At the HSE06 level, a neutral O interstitial in Gd6BiO12 (R-3) (38-atom cell) shows a density of states within about 0.4 eV of the Fermi level of 0.113 states/eV per atom, a spin polarisation near the Fermi level of 96.32 %, a net spin moment of the cell of 82 μB and a largest spin moment on one atom of 6.918 μB.
According to r2SCAN, Sr5InGa5 (P-6m2) has a density of states within about 0.4 eV of the Fermi level of 0.516 states/eV per atom.
According to r2SCAN+D4, the (010) surface of orthorhombic InGa₂AsSb₂ (Imm2, No. 44) (12.9-Å-thick slab) has a computed smallest direct gap of 1.001 eV.
According to rVV10, orthorhombic InSbSe₃ (Cmc2₁, No. 36) has a lowest optical phonon at the zone centre (negative if imaginary) of 27.15 cm⁻¹.